DFT results

Task: estimate the DFT (PBEsol) result for interstitial C at the Σ17 (1 -5 5)/(-7 -1 1) asymmetric grain boundary (61.9°) in fluorite CoSi2 (rank 56 among 107 sites, lowest MLIP energy first, solute density 0.99 nm⁻²) (remark: not checked against measurements; may depend on the cell's size).
Answer: energy change on segregation from the most stable site in bulk CoSi2 (negative for binding) 0.89 eV